- non-crystalline SiOCN with 11 atom % H (represented by Si<sub>40</sub>O<sub>40</sub>N<sub>18</sub>C<sub>10</sub>H<sub>14</sub>), reaction Si-C + H2O → Si-OH + H-C of one molecule with one Si-C bond, at one 1.88 Å bond picked as typical, with the attacked Si bonded to 2 O, 1 N and 1 C, and the leaving C to 4 Si at angles of 105°, 111° and 122° to the bond: rev-vdW-DF2 on r2SCAN+rVV10 geometries (remark: barely checked against measurements; the glass is a bond-switching model; probably about 0.2 eV too low, to judge by coupled cluster on molecules) barrier height ΔE‡ relative to the infinitely separated molecule and glass 1.70 eV, E<sub>TS</sub> − E(lowest state of the molecule beside the bond) 2.03 eV